Simulation summary

Compound & Space group & Theory & Bulk modulus [GPa] \\
\hline
Ca2Hf3O8 & C2/m & PBEsol & 123 \\